Calculated properties

In₄GaAl₃Sb₈ (P4̄m2) was studied in TASK, where its electron effective mass equals 0.08 m₀.

Sb2SnSe5 (P1) was studied in TM (remark: doubtful: it includes the strain energy of another functional's geometry), where its enthalpy of formation equals -0.21 eV per atom.

Within DFT-PBEsol, WAlN₂ (P3m1) is found to have a ρ of 9.007 g/cm3, a mean nearest-neighbour (NN) spacing of 1.893 Å, a length of lattice vector a of 2.969 Å, a length of lattice vector c of 5.767 Å and an average distance from the Al site to its 4 nearest neighbors of 1.849 Å.

Sn₂Cl₃Br (Cmcm) was studied in DFT (LDA), where its harmonic mean of the directional hole effective masses equals 1.368 m₀.